First-principles data

| crystal | symmetry | system | method | remark | result |
|---|---|---|---|---|---|
| Ba2As5P | Cm | - | HSE06 | - | formation energy -0.74 eV/atom |
| RbNa4I5 | C2/m | (010) surface, 9.3 Å film | PET-OMAD-S (machine-learned potential) | - | surface energy 0.18 J/m2 |
| hexagonal HfZr2TiN4 (11-20) surface | P-6m2, #187 | 6.2 Å thick film | PBEsol | - | surface energy 2.71 J/m2 |
| tetragonal MgLa9Sn2 | P4/mmm, #123 | neutral La self-interstitial (La_i), 24 atoms per supercell, pure elements as reference | SevenNet-0 (machine-learned potential) | - | formation energy 2.53 eV |
| cubic Rb2NaAlH6 | Fm-3m, #225 | neutral H self-interstitial (H_i), 40 atoms per supercell | r2SCAN | - | net spin moment of the cell 1 μB; largest spin moment on one atom 0.062 μB |
| cubic K2HfTaO6 | Fm-3m, #225 | La-for-K substitution (LaK), 1 of 8 replaced | PBEsol | - | density of states within about 0.4 eV of the Fermi level 0.371 states/eV per atom |
| tetragonal CoPt8 (110) surface | I4/mmm, #139 | 5.8 Å thick film | HSE06 | - | work function 5.52 eV |
| monoclinic Ag2Cr2SiS6 (010) surface | C2/m, #12 | 5.1 Å thick film | r2SCAN+rVV10 | not the ground state | work function 5.01 eV |
| monoclinic Mo5Ru8Co | Cm, #8 | - | PBEsol | - | density of states within about 0.4 eV of the Fermi level 0.996 states/eV per atom |
| monoclinic La2AgP2O (110) surface | C2/m, #12 | 12.1 Å thick film | PBEsol | - | surface energy 1.15 J/m2 |
| trigonal TiTa3Nb2C3 | P3m1, #156 | neutral C vacancy (VC) (site 1 of 3), 36 atoms per supercell, pure elements as reference | r2SCAN | - | formation energy 3.32 eV |
| WMoGe2Si2 | P4/mmm | - | PET-OMAD-S (machine-learned potential) | - | elastic constant C44 146.6 GPa; Poisson's ratio (Hill average) 0.196; longitudinal speed of sound in a polycrystal 6.415 km/s; transverse speed of sound in a polycrystal 3.945 km/s; elastic Debye temperature 536.9 K |
| rhombohedral BaZnAl2 (11-20) surface | R-3m, #166 | 8.6 Å thick film | PBEsol | - | density of states within about 0.2 eV of the Fermi level 0.680 states/eV per atom |
| triclinic Sn3Ge4Si5 | P1, #1 | - | r2SCAN | - | density of states within about 0.4 eV of the Fermi level 0.080 states/eV per atom |
| monoclinic In3GaAl2P6 | Pm, #6 | neutral Al on the P site (AlP) (site 3 of 6), 24 atoms per supercell | TASK | - | theoretical widest gap near the Fermi level 0.985 eV; theoretical gap between filled and empty levels 0.000 eV |
| L12 FePd3 | - | Pb-for-Pd substitution (PbPd), 1 of 24 replaced | HISS | doubtful | net spin moment of the cell 34 μB |
| rhombohedral Co3Pt3Ni (11-20) surface | R3m, #160 | 4.0 Å thick film | EAM (force field) | - | surface energy 2.54 J/m2 |
| BaIn2O4 | I41/amd | F substituting for O, 1 in 16 | HSE06 | doubtful: it includes the strain energy of another functional's geometry | substitution energy -0.32 eV |
| trigonal Sc4Cu4PO7 | P-3m1, #164 | well-separated dopants | WC | doubtful: the moment doesn't fit the electron count, so bands are partly filled on this k-mesh | net spin moment of the cell 1.636 μB; largest spin moment on one atom 0.423 μB |
| tetragonal Nb4CrN5 (100) surface | I4/m, #87 | 10.3 Å thick film | r2SCAN+rVV10 | doubtful | density of states within about 0.2 eV of the Fermi level 0.328 states/eV per atom |
| BaMnP2Se8 | P-3 | (10-10) surface, 5.3 Å film | PBEsol+SOC | - | work function 5.25 eV |
| rhombohedral HfSn2S3Se3 | R3, #146 | 2D sheet, 1 monolayer | r2SCAN+D3(BJ)-ATM | - | formation energy -0.79 eV/atom |
| monoclinic KAgInCl6 (100) surface | C2, #5 | 6.9 Å thick film | r2SCAN | - | surface energy 0.15 J/m2 |
| tetragonal ScHfCu (110) surface | I4mm, #107 | 11.1 Å thick film | PET-MAD-S 1.6 (machine-learned potential) | - | surface energy 1.59 J/m2 |
| orthorhombic Sr2ZnS3 | Pnma, #62 | As-for-S substitution (AsS) (site 2 of 3), 1 of 24 replaced | HSE06 | - | theoretical widest gap near the Fermi level 1.376 eV; theoretical gap between filled and empty levels 1.060 eV; net spin moment of the cell 1 μB; largest spin moment on one atom 0.391 μB |
| rhombohedral Mg2Pb3S3Se2 (11-20) surface | R3m, #160 | 8.1 Å thick film | PBEsol | doubtful: the cells may differ in a second way, such as a distortion that only some of them made, so their differences needn't come from the stated change | ionization potential 5.05 eV |
| trigonal Cd2HgZn3S6 | P3m1, #156 | As-for-S substitution (AsS) (next to 1 Hg and 3 Zn), 1 of 18 replaced | HSE06 | doubtful: it includes the strain energy of another functional's geometry | substitution energy 2.43 eV |
| cubic RuPdZnGa (110) surface | F-43m, #216 | 4.2 Å thick film | r2SCAN | - | surface energy 1.68 J/m2 |
| tetragonal Ca2CuAgTe2F2 | P-4m2, #115 | - | SOGGA11-X | doubtful: it includes the strain energy of another functional's geometry | energy of mixing from CaCuTeF and CaAgTeF in the P4/nmm structure 18.50 meV/atom |
| triclinic BaB2SiSe6 | P1, #1 | - | N12-SX | - | theoretical widest gap near the Fermi level 3.199 eV; theoretical gap between filled and empty levels 3.199 eV |
| rhombohedral CsRbAuCl (11-20) surface | R3m, #160 | 14.4 Å thick film | HSE06 | - | theoretical band gap 3.14 eV |
| trigonal Ru3CuAl2 (11-20) surface | P-3m1, #164 | 8.4 Å thick film | r2SCAN | - | mean distance to the nearest neighbour 2.536 Å; distance between the film's outermost nuclei 6.538 Å; shortest distance between two atoms 2.516 Å |